First-principles data

r²SCAN predicts that BeCaCdF4O4S (I-4m2, No. 119) has a formation energy from the elements of -2.7 eV atom⁻¹.
r²SCAN gives Ca2CsNb3O10 (P21/c, No. 14) a formation energy from the elements of -3.1 eV atom⁻¹.
PBEsol gives ZrSiO4 (zirconium silicate) (Ia-3d, No. 230) a formation energy from the elements of -3.0 eV atom⁻¹. When ZrSiO4 (zircon, I41/amd) is measured, the formation enthalpy is -3.5161 eV/atom (298 K, drop solution calorimetry).
rev-vdW-DF2 gives As8S8Si7Ti (P1, No. 1) a formation energy from the elements of -0.3 eV atom⁻¹.